Simulation summary

1. a Si dangling bond (backed by three C) with added SH near the interface of SiO2 on the polar faces of 4H-SiC (model 3), 0.7 Å into the 4H-SiC from interface 1, the Si face, (0001), of 4H-SiC against SiO2: HISS (remark: one site in one model; one charge is only metastable; a lower structure may be missing; the carrier is trapped on other atoms nearby; its depth differs with its charge; the same calculation in HSE06 missed its lab check) E_t − E_v (0/-1), 4H-SiC 3.91 eV